The (110) surface of HfAuAg (P4/mmm) (7.5 Å film) was studied in HSE06, where its calculated band-gap energy equals 0.0 eV. A neutral vacant In site (VIn) (site 2 of 4) in In₇GaP₄As₄ (Pmm2) (32-atom host supercell) was studied in HSE06, where its calculated largest energy gap near the Fermi level equals 0.770 eV and its calculated HOMO-LUMO energy gap ΔE_HL equals 0.000 eV. Neutral antisite Co on the vanadium sublattice (Co(V)) (next to 10 Co and 2 V) in V₃Co₁₃ (Amm2) (V-rich limit, 32-atom supercell) was studied in BEEF-vdW (remark: doubtful: it includes the strain energy of another functional's geometry), where its defect formation energy equals -0.2 eV. A film, in (110) orientation, of La₅ScZn₄ (approx. thickness 8 Å, Hg instead of the outermost Zn) was studied in optPBE-vdW, where its work function φ equals 3.5 eV. Within MACE-MPA-0 (machine-learned potential), a TaV₅C₄(100) slab (C2/m) (18.4 Å slab) is found to have a specific surface energy of 2.2 J/m2. TiTaNi₂Al₂Si₂ (Pmm2) was studied in PBEsol+DMFT, where its long-time d-shell moment in the paramagnet (maximum over sites) equals 0.254 Bohr magnetons, its largest instantaneous d-shell magnetic moment equals 1.650 Bohr magnetons and its quasiparticle mass enhancement 1/Z equals 1.251. A two-dimensional crystal of CuAsO₂ (P-1) (thickness of 2 layers) was studied in HSE06+D3(BJ), where its ionization potential (IP) equals 5.2 eV. Within PBEsol, vanadium substituting for Si in zinc-blende carborundum (substituted fraction x = 1/27) (remark: doubtful: the moment doesn't fit the electron count, so bands are partly filled on this k-mesh) is found to have a total spin moment m_s of the cell of 0.626 Bohr magnetons and a largest atomic spin magnetic moment of 0.553 Bohr magnetons. A neutral Ga interstitial in LaIr2GaGe (P4/nmm) (30-atom cell) was studied in HSE06, where its density of states within about 0.4 eV of the Fermi energy equals 0.342 states/eV per atom. Within PBEsol, SrCaZrPbO6 (R3) is found to have a one-third of the trace of the high-frequency dielectric tensor of 5.066, an isotropically averaged refractive index n(λ → ∞) of 2.251 and a n_e − n_o of -0.050. Within r²SCAN0, Ga₄BAs₅ (I-4) is found to have a calculated largest energy gap near the Fermi level of 2.880 eV and a calculated HOMO-LUMO energy gap ΔE_HL of 2.880 eV. Cl substituting for Be (ClBe) (site 2 of 2) in beryllium diphosphide (C2/c) (substituted fraction x = 1/8) was studied in HSE06 (remark: doubtful: it includes the strain energy of another functional's geometry), where its substitution energy E_sub equals 3.8 eV. Neutral antisite Zr on the Os sublattice (ZrOs) in ZrOsAs (P31m) (pure-element reservoirs, 27-atom supercell) was studied in r2SCAN, where its defect formation energy equals 0.1 eV. Ti3Ru2 (P4/mmm) was studied in MACE-MPA-0 (machine-learned potential), where its V/N equals 15 Å^3/atom. Neutral antisite S on the Se sublattice (SSe) (next to 3 Mo) in NbMo₃S₄Se₄ (P-6m2) (36-atom host supercell) was studied in HSE06+D3(BJ), where its density of states within about 0.4 eV of the Fermi energy equals 0.172 states/eV per atom. a ZrPt₆Zn₅(010) slab (Cmmm) (18.0 Å slab) was studied in r2SCAN, where its mean nearest-neighbour (NN) spacing equals 2.660 angstrom, its film thickness t from the outermost nuclear positions equals 16.59 angstrom and its minimum nearest-neighbour distance equals 2.612 angstrom.